DFT results

LTO NiLa2O4
functional: r2SCAN+U
magnetic moment: 0.00 μB per atom